Calculated properties

compound  case  method  remark  q_Bader(attacked La) [e]  partial charge (Bader) on the leaving O [e]
amorphous LaAlO₃ network  reaction La-O + HCl → La-Cl + H-O of one molecule with one La-O bond, at one 2.6 Å bond picked for a low product, with the attacked La bonded to 7 O, and the leaving O to 4 La at angles of 97°, 113° and 126° to the bond, before the molecule comes  r2SCAN+rVV10  a learned potential made the glass  2.19  -1.37